Computed values

crystal; space group; system; method; remark; energy of formation [eV]
Fe14CoSi; Cmmm; neutral Si antisite on the Fe site (site 3 of 6), 32 atoms per supercell, pure elements as reference; r²SCAN; -; -0.89
NbAu2Zn3; P4/mmm; neutral interstitial N, 24 atoms per supercell, pure elements as reference; PBEsol; -; -0.68
Mg3NbCo8; P3m1; neutral Mg vacancy (next to 12 Co and 4 Mg), 36-atom cell, from the pure elements; r2SCAN+rVV10; doubtful: it includes the strain energy of another functional's geometry; 2.33
Rb2MnI6; Fm-3m; neutral Rb interstitial, 36-atom cell, from the pure elements; PBEsol; -; -1.70